At the LAK ΔSCF on r²SCAN geometries level, an O atom (of a hydroxyl; neighbours In at 2.22 Å (which has 5 O), In at 2.23 Å (6 O), In at 2.41 Å (3 O); H at 0.972 Å; 0.97 Å from the defect) at interstitial H (charge -1; as a hydroxyl; nearest metals In at 2.5 Å, In at 2.7 Å, Zn at 2.8 Å, In at 2.8 Å and In at 3.1 Å) in amorphous InGaZnO4 of low density (5.24 g/cm³) (remark: a learned potential made the glass; metals trap two of the electrons, and in HSE06 such forms are almost never as stable as charge +1; includes a lasting rearrangement of the glass; without the cell's charged background, about 0.2 eV higher per unit of positive charge) shows a core-level O 1s binding-energy shift (relative to its element's mean in the defect-free film) of 1.62 eV.

At the PBEsol ΔSCF on HSE06 geometries level, an O atom (bonded to 2 Si at 1.62 Å with an angle of 152°; 3.3 Å from the defect's centre; 1.0 Å into the amorphous SiO2 from the Si/SiO2 interface at the channel's upper face) at a Si dangling bond (backed by three Si) (charge +1; 1.0 Å into the Si from the Si/SiO2 interface at the channel's upper face) in a stack of Al-incorporated HfO2/SiO2 on Si(001) (remark: atoms' shifts narrowly missed their lab check; one small model of the interface) shows a core-level O 1s binding-energy shift (relative to the same atom without the defect) of -0.03 eV, an initial-state part of the O 1s shift (relative to the same atom without the defect) of 0.31 eV and a final-state (screening) part of the O 1s shift (relative to the same atom without the defect) of -0.34 eV.

According to LAK ΔSCF on r²SCAN geometries, an O atom (bonded to 2 Al at 1.80 to 1.82 Å and 1 Ti at 1.91 Å; 2.5 Å from the defect's centre; 1.8 Å into the amorphous Al2O3 from the electrode's outer plane) at an O vacancy (1.9 Å into the amorphous Al2O3 from the electrode's outer plane) in a stack of TiN(001)/a-Al2O3/TiN(001) stack with 5.2 extra O atoms per nm² (remark: atoms' shifts narrowly missed their lab check; one small model of the interface; the stack has a lower, rebuilt form) has a core-level O 1s binding-energy shift (relative to the same atom without the defect) of 0.56 eV.

At the HSE06 ΔSCF on r²SCAN geometries level, the Au_Zn defect in wurtzite ZnO (P63mc, #186) (charge +1, atom: O with 3 Zn at 2.00 to 2.08 Å and 1 Au at 2.06 Å, 2.1 Å from the defect) (remark: such values missed their lab check) shows a core-level O 1s binding-energy shift (relative to the perfect crystal) of 0.92 eV.

According to r²SCAN ΔSCF on HSE06 geometries, an O atom (bonded to 2 Si at 1.63 to 1.65 Å with an angle of 129°; 1.6 Å from the defect's centre; 0.4 Å into the amorphous SiO2 from the interface) at a regular Si-Si bond with added 2 H (charge 0; 0.6 Å into the Si from the interface) in a stack of Si(001)–SiO2 interface model 3 (remark: atoms' shifts narrowly missed their lab check; one small model of the interface; atoms move off their sites; a lower structure may be missing) has a core-level O 1s binding-energy shift (relative to the same atom without the defect) of -0.02 eV.

According to r²SCAN ΔSCF on r²SCAN+rVV10 geometries, an O atom (in Cl3H2HfO3Zr; bonded to Hf and Zr) of the adsorbed product of the step Zr-O-H* + HfCl4 → Zr-O-HfCl3* + HCl (earlier: ZrCl4 binds at O-H and loses Cl as HCl, then H2O replaces the grafted group's Cl with OH, releasing HCl (three times)) on α-cristobalite SiO2(101) surface with 4.9 single silanol groups per nm² (coverage 0.61 × 10¹⁴ cm⁻²) (remark: not checked against measurements; the product may have lower forms) has a core-level O 1s binding-energy shift (relative to O bonded to 2 H in gaseous H2O) of -3.48 eV, an initial-state part of the O 1s shift (relative to O bonded to 2 H in gaseous H2O) of 0.23 eV and a final-state (screening) part of the O 1s shift (relative to O bonded to 2 H in gaseous H2O) of -3.71 eV.

According to HSE06 ΔSCF, an O atom (bonded to 2 Si at 1.71 to 1.77 Å and 1 Hf at 2.13 Å; 1.5 Å from the defect's centre; 0.7 Å into the amorphous SiO2 from the interface) at an O vacancy (charge +2; 0.3 Å into the amorphous HfO2 from the interface) in a stack of amorphous HfO2/amorphous SiO2 heterostructure (remark: atoms' shifts narrowly missed their lab check; one small model of the interface; includes a wider rearrangement of the stack; atoms move off their sites; includes this model's interface dipole) has a core-level O 1s binding-energy shift (relative to the mean line inside the amorphous HfO2 without the defect) of 3.74 eV.

According to PBEsol ΔSCF on r²SCAN geometries, the Be_Hf defect in monoclinic HfO2 (charge -2, atom: O with 3 Hf at 2.07 to 2.13 Å, 2.3 Å from the defect) (remark: such values missed their lab check) has a core-level O 1s binding-energy shift (relative to the same site in the perfect crystal) of -1.11 eV and a core-level O 1s binding-energy shift (relative to the mean over O's sites in the perfect crystal) of -0.87 eV.

According to LAK ΔSCF on r²SCAN geometries, an O atom (bonded to 1 Nb at 1.94 Å and 2 Hf at 2.05 to 2.24 Å; bonded to the added Nb; 4.3 Å into the monoclinic HfO2(010) from the electrode's outer plane) at Nb on Hf's site (2.9 Å into the monoclinic HfO2(010) from the electrode's outer plane) in a stack of metal-insulator-metal stack of monoclinic (010) HfO2 with (001) TiN electrodes and an additional oxygen dose of 3.7 × 10¹⁴ atoms/cm² (remark: atoms' shifts narrowly missed their lab check; one small model of the interface) has a core-level O 1s binding-energy shift (relative to the same atom without the defect) of -0.05 eV.

At the RPBE ΔSCF on r²SCAN+rVV10 geometries level, an O atom (in C6H15O3Si; bonded to C and Si) of reacted Si(OEt)4 (split into C6H15O3Si (on Al and Ru) and C2H5O (on Al and Ru)) on bare RuAl(110) (coverage 1.00 per nm²) (remark: not checked against measurements; other products may be lower; the hole is probably overscreened in this small cell) shows a core-level O 1s binding-energy shift (relative to O bonded to C and Si in gaseous Si(OEt)4, after adding the adsorbate-free surface's work function) of -0.80 eV.

At the PBEsol ΔSCF on r²SCAN+rVV10 geometries level, an O atom (bonded to N) of intact adsorbed N2O on bare Rh(111) surface (coverage 1.01 × 10¹⁴ cm⁻²) (remark: not checked against measurements; at best metastable, as a reacted form is lower) shows a core-level O 1s binding-energy shift (relative to O bonded to N in gaseous N2O, after adding the adsorbate-free surface's work function) of -5.80 eV.

According to LAK ΔSCF on r²SCAN geometries, an O atom (neighbours In at 2.13 Å (which has 5 O), In at 2.16 Å (5 O), Ga at 2.20 Å (5 O), In at 2.33 Å (5 O); 2.44 Å from the defect) at an O vacancy (charge +2; the missing O was bonded to 4 In; nearest metals In at 2.1 Å, In at 2.5 Å, In at 2.6 Å, In at 2.7 Å and Zn at 3.6 Å) in amorphous phase of In-Ga-Zn-O with 2:1:1 cation stoichiometry (remark: not checked against measurements; a learned potential made the glass; without the cell's charged background, about 0.2 eV higher per unit of positive charge) has a core-level O 1s binding-energy shift (relative to its element's mean in the defect-free film) of 0.27 eV.